compound  case  theory  remark  result
hafnium–thallium neutral-atom pair in isolation  lowest-energy spin-unrestricted solution found  scalar-relativistic Hartree-Fock  unlike r2SCAN's  net number of unpaired spins at a separation of 2 Å 3; net number of unpaired spins at a separation of 2.2 Å 5; net number of unpaired spins at a separation of 2.4 Å 5
lutetium–tantalum neutral-atom pair in isolation  lowest-energy spin-unrestricted solution found  scalar-relativistic LDA  unlike r2SCAN's  net number of unpaired spins at a separation of 0.45 Å 2; net number of unpaired spins at a separation of 1.4 Å 2; net number of unpaired spins at a separation of 1.5 Å 2; net number of unpaired spins at a separation of 1.6 Å 2; net number of unpaired spins at a separation of 1.8 Å 2